Computed values

r²SCAN+rVV10 predicts that AgRhS2 (space group R3m) has a ρ of 6.37 g/cc, an energy relative to the most stable decomposition products of 27 meV per atom and an atomization energy per atom of 4.21 eV/atom.